DD-PBE0 on HSE06 geometries run on α-quartz SiO₂ (space group P3₂21), C at the O position neighboring interstitial K, charge +1, spin 1, about C1 symmetry, nucleus: O with 2 Si at 1.61 to 1.62 Å, 2.71 Å from the atom with the most spin finished: isotropic ¹⁷O hyperfine constant A_iso = -9.71 MHz, axial component of the ¹⁷O hyperfine tensor, (A∥ − A_iso)/2 = -2.92 MHz, CQ(¹⁷O) = -5.58 MHz, N↑ − N↓ in the atom's Voronoi cell = 0.039 electrons
hybrid DFT (HSE06) run on β-Ga₂O₃ (space group C2/m), Rh at the Ga position, charge +2, spin 1, on the Ga site with 6 O at a mean 2.00 Å, about Cs symmetry, nucleus: O with 3 Ga at 1.93 to 2.18 Å and 1 Rh at 1.94 Å, 1.94 Å from the atom with the most spin finished: isotropic ¹⁷O hyperfine constant A_iso = -2.23 MHz, axial component of the ¹⁷O hyperfine tensor, (A∥ − A_iso)/2 = 3.83 MHz, CQ(¹⁷O) = -4.47 MHz, nuclear quadrupole coupling asymmetry η = 0.63, N↑ − N↓ in the atom's Voronoi cell = 0.062 electrons, local s-channel spin population (PAW-sphere projection) = 0.001 electrons
hybrid DFT (HSE06) run on monoclinic ZrO2 (space group P21/c), N on O's site next to Si on Zr's site, charge 0, spin 1/2, on the O site with 4 Zr at a mean 2.21 Å, about C1 symmetry, nucleus: O with 3 Zr at 2.07 to 2.17 Å, 2.41 Å from the atom with the most spin (remark: this charge is never the stable one) finished: isotropic ¹⁷O hyperfine constant A_iso = -46.2 MHz, axial component of the ¹⁷O hyperfine tensor, (A∥ − A_iso)/2 = -22.7 MHz, CQ(¹⁷O) = -1.05 MHz, nuclear quadrupole coupling asymmetry η = 0.88, N↑ − N↓ in the atom's Voronoi cell = 0.134 electrons, local s-channel spin population (PAW-sphere projection) = 0.006 electrons
DD-PBE0 on HSE06 geometries run on wurtzite ZnO (space group P6₃mc), Ag at the Zn position neighboring Mg at the Zn position, charge 0, spin 1/2, about C1 symmetry, nucleus: O with 3 Zn at 1.95 to 1.96 Å and 1 Ag at 2.23 Å, 2.23 Å from the atom with the most spin finished: isotropic ¹⁷O hyperfine constant A_iso = -29.0 MHz, axial component of the ¹⁷O hyperfine tensor, (A∥ − A_iso)/2 = -22.0 MHz, CQ(¹⁷O) = -1.78 MHz, N↑ − N↓ in the atom's Voronoi cell = 0.129 electrons
hybrid DFT (HSE06) run on theta-Al₂O₃, N at the O position neighboring a vacancy on the Al sublattice, charge -2, spin 1, on the Al site with 4 O at a mean 1.77 Å and the O site with 3 Al at a mean 1.83 Å, about Cs symmetry, nucleus: O with 4 Al at 1.81 to 2.09 Å, 2.44 Å from the atom with the most spin finished: isotropic ¹⁷O hyperfine constant A_iso = -23.6 MHz, axial component of the ¹⁷O hyperfine tensor, (A∥ − A_iso)/2 = -6.22 MHz, CQ(¹⁷O) = -1.42 MHz, nuclear quadrupole coupling asymmetry η = 0.03, N↑ − N↓ in the atom's Voronoi cell = 0.072 electrons, local s-channel spin population (PAW-sphere projection) = 0.006 electrons
PBEsol on HSE06 geometries run on m-HfO₂, Rh at the Hf position, charge -2, spin 1/2, about C1 symmetry, nucleus: O with 3 Hf at 2.08 to 2.14 Å, 2.54 Å from the atom with the most spin finished: isotropic ¹⁷O hyperfine constant A_iso = -38.6 MHz, axial component of the ¹⁷O hyperfine tensor, (A∥ − A_iso)/2 = -5.23 MHz, N↑ − N↓ in the atom's Voronoi cell = 0.045 electrons
PBEsol on HSE06 geometries run on rutile (TiO₂), Pt at the Ti position, charge +2, spin 1, about C1 symmetry, nucleus: O with 3 Ti at 1.91 to 2.00 Å, 2.76 Å from the atom with the most spin finished: isotropic ¹⁷O hyperfine constant A_iso = -2.15 MHz, axial component of the ¹⁷O hyperfine tensor, (A∥ − A_iso)/2 = -1.31 MHz, CQ(¹⁷O) = 1.13 MHz, N↑ − N↓ in the atom's Voronoi cell = 0.028 electrons
r²SCAN on HSE06 geometries run on rutile GeO₂ (space group P4₂/mnm), Si at the Ge position neighboring a vacancy on the O sublattice, charge +1, spin 1/2, about C2v symmetry, nucleus: O with 3 Ge at 1.87 to 1.93 Å, 1.87 Å from the atom with the most spin (remark: this charge is never the stable one; in a test radical the isotropic part was over 25% off the all-electron value) finished: isotropic ¹⁷O hyperfine constant A_iso = -160 MHz, axial component of the ¹⁷O hyperfine tensor, (A∥ − A_iso)/2 = -15.9 MHz